{"compound": "GeZn₂Zr", "space_group": "I4/mmm, no. 139", "method": "r2SCAN+rVV10", "density of states within about 0.2 eV of the Fermi level [states/eV per atom]": 0.445, "mean Fermi velocity [10⁵ m/s]": 5.324}
{"compound": "Bi2Te2O7", "space_group": "C2/m", "method": "r2SCAN", "lattice constant a [Å]": 8.162, "lattice constant b [Å]": 7.838, "lattice constant c [Å]": 5.852, "density [g/cm³]": 7.040, "mean distance to the nearest neighbour [Å]": 2.015, "β of the conventional cell [°]": 98.37}
{"compound": "InPd₂Ti", "space_group": "P4/mmm, no. 123", "method": "r2SCAN", "lowest optical phonon at the zone centre (negative if imaginary) [cm⁻¹]": 91.29}
{"compound": "Cu4Hg2SiGeS8", "space_group": "Pm", "system": "-1% uniaxial strain along [100]", "method": "HSE06", "lattice constant a [Å]": 6.252, "lattice constant b [Å]": 7.701, "lattice constant c [Å]": 6.575, "density [g/cm³]": 5.312, "mean distance to the nearest neighbour [Å]": 2.262, "shortest distance from Hg to its first shell of neighbours [Å]": 2.540}